First-principles data

Compound, Symmetry, Case, Method, Conduction band minimum below the vacuum level [eV]
calcite-type ScBO3(01-12) surface, R-3c, "top layer half a plane of BO, then O, from the bulk band edges", HSE06, 2.95